DFT results

At the r2SCAN, on the structure from B3LYP, of the electrons alone, at long wavelengths level, Cu₂SiSe₃ (Cc) shows an index of refraction computed with r²SCAN of 3.179 and a birefringence Δn (r2SCAN) of 0.298.
According to r2SCAN, on the structure from r2SCAN, of the electrons alone, at long wavelengths, SnSb4O12 (Pbcn) has an index of refraction computed with r²SCAN of 1.836 and a birefringence Δn (r2SCAN) of 0.093.
According to r2SCAN, on the structure from r2SCANh, of the electrons alone, at long wavelengths, In₃RbO₅ (Pnma) has an index of refraction computed with r²SCAN of 1.939 and a birefringence Δn (r2SCAN) of 0.127.
At the r2SCAN, on the structure from r2SCAN, of the electrons alone, at long wavelengths level, zincospiroffite (Zn₂Te₃O₈) shows an index of refraction computed with r²SCAN of 2.015 and a birefringence Δn (r2SCAN) of 0.251.
At the r2SCAN, on the structure from HSEsol, of the electrons alone, at long wavelengths level, Ag₃Se₄Cl (R3m) shows an index of refraction computed with r²SCAN of 2.646 and a birefringence Δn (r2SCAN) of 0.453.
According to r2SCAN, on the structure from r2SCAN+rVV10, of the electrons alone, at long wavelengths, Ti₂CdO₅ (Cmcm) has an index of refraction computed with r²SCAN of 2.265 and a birefringence Δn (r2SCAN) of 0.071.
At the r2SCAN, on the structure from HSEsol, of the electrons alone, at long wavelengths level, Sn₂CdMgP₄ (I-4) shows an index of refraction computed with r²SCAN of 3.007 and a birefringence Δn (r2SCAN) of 0.051.
According to r2SCAN, on the structure from r2SCANh, of the electrons alone, at long wavelengths, calcia (CaO) has an index of refraction computed with r²SCAN of 1.877 and a birefringence Δn (r2SCAN) of 0.000. When it is measured, the refractive index is 1.838 (lime, at 589 nm).
At the r2SCAN, on the structure from r2SCANh, of the electrons alone, at long wavelengths level, ZnInGaTe4 (I-4) shows an index of refraction computed with r²SCAN of 2.958 and a birefringence Δn (r2SCAN) of 0.023.
At the r2SCAN, on the structure from B3LYP, of the electrons alone, at long wavelengths level, SnTi₂O₆ (P-31m) shows an index of refraction computed with r²SCAN of 2.386 and a birefringence Δn (r2SCAN) of 0.272.
According to r2SCAN, on the structure from HSEsol, of the electrons alone, at long wavelengths, Cu2Ga2Te3S (C2) has an index of refraction computed with r²SCAN of 3.218 and a birefringence Δn (r2SCAN) of 0.045.
According to r2SCAN, on the structure from HSEsol, of the electrons alone, at long wavelengths, InScTe₃ (Cmc2₁) has an index of refraction computed with r²SCAN of 3.082 and a birefringence Δn (r2SCAN) of 0.670.
At the r2SCAN, on the structure from r2SCANh, of the electrons alone, at long wavelengths level, Zn₂HgSe₃ (Fdd2) shows an index of refraction computed with r²SCAN of 2.800 and a birefringence Δn (r2SCAN) of 0.034.
At the r2SCAN, on the structure from HSEsol, of the electrons alone, at long wavelengths level, ZnNdSbO (P4/nmm) shows an index of refraction computed with r²SCAN of 3.213 and a birefringence Δn (r2SCAN) of 0.470.